{"formula": "Zr2Fe2Cu", "sg": "C2/c", "xc": "GGA-PBEsol", "remark": "without LO-TO splitting", "highest phonon wavenumber at q = 0 (without LO–TO splitting) [cm-1]": 306}
{"formula": "RbHg2ScTe4", "sg": "I222", "xc": "HSE", "calculated band gap [eV]": 2.06}